{"compound": "chlorine interstitial (Cl_i) in amorphous Ga-Zn oxide with Ga:Zn = 2:1", "system": "site-averaged, E_F at the CBM, relative to ½Cl2", "method": "r²SCAN", "remark": "a learned potential made the glass; not checked against measurements", "formation energy (charge -1) [eV]": -1.38}